With LC-ωPBE-D3(BJ)/SMD//B3LYP-D4, we obtain for H3O⁺-assisted hydrolysis of Sn(OH)F2–OSn(OH)3 (a cluster mimicking SnO2) at the Sn–O bond in water (3 additional explicit water molecules, 1 M etchant, hydrolysis) (remark: this method missed its lab check; the change with temperature is unreliable; the metal has fewer neighbors than in many solids, so may react far more easily than its film; the metal may hold too few waters; ωB97M-V's barriers on metals are below measured ones; forms with a further bridge, which can be much lower, were left out) a log10 of the Eyring rate constant per bond (s⁻¹) at 80 °C and 1 M etchant of 3.5 and a log10 of the Eyring rate constant per bond (s⁻¹) at 160 °C and 1 M etchant of 5.1.

Calculations on the aqueous cleavage of the Sn-O bond of Sn(CH3)2(OH)-OSn(OH)2CH3 (a cluster model of a tin-oxo resist) by HF with H3O⁺ (3 further explicit waters, etchant at 1 mol/L, its parts already together, a path on which the metal first binds the new group) with LC-ωPBE-D3(BJ)/SMD//B3LYP-D4 (remark: this method missed its lab check; the change with temperature is unreliable; a lower path may exist; the metal has fewer neighbors than in many solids, so may react far more easily than its film; the metal may hold too few waters; ωB97M-V's barriers on metals are below measured ones; forms with a further bridge, which can be much lower, were left out) yield a log10 k (Eyring, per bond, k in s⁻¹, 80 °C, 1 M preassociated etchant) of 7.7.